According to PBEsol ΔSCF on r²SCAN geometries, the Hf_Si–V_N complex in beta-Si3N4 (charge -3, on the N site with 3 Si at 1.73 to 1.74 Å, atom: N with 2 Si at 1.65 to 1.67 Å and 1 Hf at 2.05 Å, 2.1 Å from the defect) (remark: such values missed their lab check) has a nitrogen 1s core-electron binding energy minus its value at the same site in the defect-free lattice of -2.66 eV and a N 1s binding energy minus its site-averaged value in the defect-free lattice of -2.94 eV. At the r²SCAN ΔSCF on r²SCAN+rVV10 geometries level, an N atom (in a molecule with no bond to the surface; bonded to H, N and C; donating an H bond to O) of intact adsorbed benzotriazole on low-cristobalite SiO2 (101) facet carrying trimethylsilyloxy groups at 2.4/nm² and OH at 2.4/nm² (surface coverage 0.61 nm⁻²) (remark: not checked against measurements; one of several forms of this termination) shows a core-level N 1s binding-energy shift (relative to N bonded to H, C and N in gaseous benzotriazole) of -0.91 eV, an initial-state part of the N 1s shift (relative to N bonded to H, C and N in gaseous benzotriazole) of 0.06 eV and a final-state (screening) part of the N 1s shift (relative to N bonded to H, C and N in gaseous benzotriazole) of -0.97 eV. According to r²SCAN ΔSCF on r²SCAN+rVV10 geometries, an N atom (in C8H25HfN4; bonded to H, 2 C and Hf; donating an H bond to O) of reacted Hf(NMe2)4 (turned into C8H25HfN4 (with H from the slab, on N and O)) on aminated monoclinic HfO2(001) (bridging NH2: 3.8 nm⁻², bridging OH: 3.8 nm⁻²) (surface coverage 0.95 nm⁻²) (remark: not checked against measurements; the surface is metastable, as it has a lower form; other products may be lower) has a ΔE_B(N 1s) vs. N bonded to 2 C and 1 Hf in Hf(NMe2)4(g) of 1.00 eV, an initial-state contribution to the N 1s core-level shift relative to N bonded to 2 C and Hf in gas-phase Hf(NMe2)4 of 1.52 eV and a N 1s final-state shift referenced to N bonded to 2 C and Hf in gaseous TDMAHf of -0.52 eV. According to HSE06 ΔSCF, an N atom (bonded to 3 Si at 1.73 to 1.85 Å; 2.6 Å from the defect's centre; 1.1 Å into the amorphous Si3N4 from the interface) at an O vacancy (charge 0; 0.4 Å into the amorphous SiO2 from the interface) in a stack of layer of SiO2 on top of Si3N4 (remark: atoms' shifts narrowly missed their lab check; one small model of the interface) has a N 1s chemical shift relative to the same atom in the absence of the defect of -0.03 eV.